{"formula": "In2GaAlAs4", "sg": "Cm, no. 8", "xc": "SOGGA11", "volume [Å³ per atom]": 25.6}
{"formula": "YCuSe2", "sg": "C2/m, no. 12", "xc": "MS1", "calculated band gap [eV]": 1.42}
{"formula": "SrPdAg4", "sg": "P-6m2, no. 187", "xc": "r2SCAN meta-GGA", "resistivity from phonons at 300 K (in the basal plane) [μΩ cm]": 7.741, "resistivity from phonons at 300 K (along c) [μΩ cm]": 5.612, "electron-phonon coupling constant λ": 0.192, "electrons' mean free path at 300 K [nm]": 22.83}
{"formula": "AgZn2Ga", "sg": "R3m", "xc": "HISS", "lowest optical phonon at the zone centre (negative if imaginary) [cm⁻¹]": 61.06}
{"formula": "ZnSi", "sg": "Pnma, no. 62", "xc": "r2SCAN+SOC", "density of states within about 0.4 eV of the Fermi level [states/eV per atom]": 0.225}
{"formula": "ScBiSb2Se2Te4", "sg": "Pm, no. 6", "case": "+0.5% biaxial strain in the (010) plane", "xc": "r2SCAN+D3(BJ)", "lattice constant a [Å]": 7.362, "lattice constant b [Å]": 4.144, "lattice constant c [Å]": 10.52, "density [g/cm³]": 6.217, "mean distance to the nearest neighbour [Å]": 2.856, "shortest distance from Bi to its first shell of neighbours [Å]": 2.977}
{"formula": "Co2Fe", "sg": "C2/c, no. 15", "case": "+1.2% uniaxial strain along [010]", "xc": "PBEsol+DMFT", "largest lasting moment of a d shell in the paramagnet [μB]": 1.361, "largest instantaneous moment of a d shell [μB]": 2.216, "mass enhancement of the quasiparticles": 2.253}
{"formula": "Ta2NbRu6Pt3", "sg": "C2/m", "xc": "r2SCAN meta-GGA", "volume [Å³ per atom]": 14.8}
{"formula": "SrPd7", "sg": "Fm-3m, no. 225", "xc": "DFT (PBEsol)", "formation energy [eV per atom]": -0.14}
{"formula": "Pb4SnS4Se", "sg": "R-3m, no. 166", "case": "-2% biaxial strain in the (0001) plane", "xc": "HISS", "calculated smallest direct gap [eV]": 0.546, "energy relative to the unstrained cell [meV/atom]": 6.243, "mean in-plane stress, positive in tension [GPa]": -1.935}
{"formula": "BaMnO2", "sg": "Cmcm, no. 63", "case": "on the lattice of BaCuO2", "xc": "DFT (PBEsol)", "density of states within about 0.2 eV of the Fermi level [states/eV per atom]": 0.283, "spin polarisation near the Fermi level [%]": -36.79, "largest spin moment on one atom [μB]": 3.027}
{"formula": "wolframite-type NiMoO4", "sg": "P2/c, no. 13", "case": "-3% biaxial strain in the (001) plane", "xc": "MACE-MPA-0+D3(BJ) (machine-learned potential)", "remark": "not the ground state", "volume [Å³ per atom]": 10.5}